Crystal; Symmetry; Theory; E_f [eV atom⁻¹]
Mg16NaO24Sr7; Cm; PBE0; -2.64